{"compound": "Tl2ZrF6", "space_group": "P-3m1, No. 164", "system": "Cd_Tl, site fraction 1/6", "method": "LAK", "total spin magnetic moment of the cell [μ_B]": 1, "largest local spin magnetic moment μ_spin [μ_B]": 0.378}
{"compound": "Hf2TiVO8", "space_group": "Pmmm, No. 47", "system": "neutral Vac_O (next to 1 Hf and 2 Ti), 36 atoms per supercell", "method": "DFT (r2SCAN)", "total spin magnetic moment of the cell [μ_B]": 5, "largest local spin magnetic moment μ_spin [μ_B]": 1.318}